Computed values

RbLiHgS2 [I-4m2]
functional: AMSET (on r2SCAN's bands)
mobility of electrons in the cell: 52.8 cm²/(V s)
mobility of holes in the cell: 6.6 cm²/(V s)

MgNi4O8 [R-3m]
functional: r2SCAN+U
density: 4.76 g/cm³
energy above competing phases: 55 meV/atom

Mn5Ge3 [P63/mcm], (11-22) surface
functional: r²SCAN
surface energy: 1.20 J/m2

Mg2Rh3Si [R-3m], (10-11) surface
functional: r²SCAN
work function: 3.45 eV